monoclinic HfO2 (P21/c), N on O's site next to interstitial Li
functional: r2SCAN
remark: N_O–Li_i(+5) may not be converged
metastable (5+/4+) level relative to the valence band maximum: 0.63 eV

monoclinic zirconia, germanium–vacancy complex (Ge_Zr–V_Zr)
functional: HSE06
remark: the host may rearrange around Ge_Zr–v_Zr(0)
metastable (0/-) level relative to the valence band maximum: 2.04 eV
metastable (0/-) level's depth below the conduction band minimum: 3.17 eV